DFT results

adsorbed Al(C$_{2}$H$_{5}$)$_{2}$Cl on Al/Ni-terminated NiAl(110)
functional: rev-vdW-DF2
remark: this method missed its lab check on binding energies
ΔG of adsorption at 200 °C and a pressure of 10 Pa, harmonic adsorbate model: -0.02 eV
ΔG of adsorption at 300 °C and a pressure of 10 Pa, harmonic adsorbate model: 0.24 eV

AlI2(iPr-amd) adsorbed on Al-terminated Ni$_{2}$Al$_{3}$(10$\bar{1}$1), iPr-amd: N,N'-diisopropylacetamidinate
functional: rev-vdW-DF2
remark: this method missed its lab check on binding energies; some starts fell apart, so it may be short-lived
ΔG of adsorption at 200 °C and a pressure of 10 Pa, harmonic adsorbate model: -0.55 eV
ΔG of adsorption at 300 °C and a pressure of 10 Pa, harmonic adsorbate model: -0.21 eV
ΔG of adsorption at 400 °C and a pressure of 10 Pa, harmonic adsorbate model: 0.13 eV

Al(C2H5)2(acac) adsorbed on Al/Cu-terminated θ-CuAl2(101), acac: acetylacetonate
functional: optB88-vdW//rev-vdW-DF2
remark: the same calculation in rev-vdW-DF2 missed its lab check on binding energies
ΔG of adsorption at 200 °C and a pressure of 10 Pa, harmonic adsorbate model: 0.20 eV
ΔG of adsorption at 300 °C and a pressure of 10 Pa, harmonic adsorbate model: 0.53 eV
ΔG of adsorption at 400 °C and a pressure of 10 Pa, harmonic adsorbate model: 0.86 eV